Calculated properties

PBEsol predicts that Hf3SiO8 in Pmm2, no. 25 (remark: doubtful) has a directional harmonic mean hole mass ⟨1/m_h*⟩⁻¹ of 1.303 m₀.

revPBE predicts that SnGe2SiO8 in Cmm2, no. 35 has a directional harmonic mean hole mass ⟨1/m_h*⟩⁻¹ of 1.387 m₀.

PBEsol predicts that Mg3Cd2O5 in I4/mmm (+1.2% biaxial strain in the (100) plane) (remark: doubtful) has a directional harmonic mean hole mass ⟨1/m_h*⟩⁻¹ of 0.669 m₀.

PBE+D3(BJ) gives magnesium zinc oxide (MgZnO2) in Cm, no. 8 ((001) plane strained biaxially by +3%, remaining dimensions unchanged) a directional harmonic mean hole mass ⟨1/m_h*⟩⁻¹ of 0.793 m₀.

PBE+D3(BJ) gives zinc mercury iodide (ZnHgI4) in P-4m2, no. 115 a directional harmonic mean hole mass ⟨1/m_h*⟩⁻¹ of 0.546 m₀, a Voigt–Reuss–Hill shear modulus of 6.37 GPa, a Hill Young's modulus E_H of 16.71 GPa, an elastic stiffness coefficient c11 of 36.86 GPa and an elastic stiffness coefficient c12 of 3.59 GPa.

GLLB-SC gives lead tin chloride (PbSnCl4) in R-3m, no. 166 a directional harmonic mean hole mass ⟨1/m_h*⟩⁻¹ of 1.923 m₀.

GLLB-SC gives HZO in Pc, no. 7 (-0.8% isotropic strain within the (001) plane) a directional harmonic mean hole mass ⟨1/m_h*⟩⁻¹ of 2.490 m₀.

LDA predicts that CaBaF2Cl2 in R-3m, no. 166 (under 2 GPa pressure) has a directional harmonic mean hole mass ⟨1/m_h*⟩⁻¹ of 3.437 m₀.

PBE predicts that GeZrO4 in P-4m2, no. 115 (remark: doubtful) has a directional harmonic mean hole mass ⟨1/m_h*⟩⁻¹ of 1.636 m₀.

PBEsol gives H2CdSiO4 in Pm a directional harmonic mean hole mass ⟨1/m_h*⟩⁻¹ of 1.264 m₀.

revPBE+D3(BJ) gives KNaZn2F6 in Fm-3m (+3% uniaxial strain along [001]) (remark: doubtful) a directional harmonic mean hole mass ⟨1/m_h*⟩⁻¹ of 1.132 m₀.

LDA gives AlNa5Se2S2 in P21, no. 4 a directional harmonic mean hole mass ⟨1/m_h*⟩⁻¹ of 1.546 m₀.